With r2SCAN+D3(BJ), we obtain for TaZrS₃Te in P3m1, trigonal a bulk modulus of 46 GPa.